First-principles data

Within r2SCAN meta-GGA, SrPtCu4 (space group P-6m2) is found to have a basal-plane resistivity due to electron-phonon scattering at 300 K of 10.30 μΩ-cm, a phonon contribution to the c-axis resistivity at 300 K of 9.139 μΩ-cm, an electron-phonon coupling strength λ of 0.169 and an electronic mean free path ℓ at 300 K of 19.77 nm.
Within r2SCAN+SOC, Ti2WGe2Si4 (space group C222) is found to have a calculated band gap E_g of 0.0 eV.